DFT results

According to LDA on r2SCAN+rVV10 geometries, a substrate-free HfO₂ film 6 cation layers thick, cut parallel to the (101) plane of the tetragonal P42/nmc crystal (Miller indices based on a 3.6 × 3.6 × 5.2 Å unit cell, unpassivated, 2 Gd_Hf + 1 V_O per 45 Å² cell, Gd in the surface cation layer) (remark: the same calculation in r2SCAN+rVV10 missed its lab check; the doped film is only metastable; the doped film is only metastable with the dopants in the middle) has a segregation energy (mid-film reference, negative values favorable) of -0.691 eV per Gd.